First-principles data

## silanol-terminated SiO$_{2}$ (α-cristobalite, (101) face) with 4.9 single ≡Si–OH sites per nm², Ni atom (in C8H17N2Ni; bonded to 2 N, and to 2 O of the surface) of the adsorbed product of the step O-H* + Ni(iPr-amd)2 → O-Ni(iPr-amd)* + HiPr-amd (iPr-amd = N,N'-diisopropylacetamidinato), coverage 0.61 per nm²
r²SCAN+rVV10 results
remark: the product may have lower forms
shortest bond length Ni-N: 2.01 Å
longest bond length Ni-N: 2.02 Å
shortest bond length Ni-O (to the surface): 1.85 Å
longest bond length Ni-O (to the surface): 2.11 Å
height above the adsorbate-free surface's top heavy atom: 0.9 Å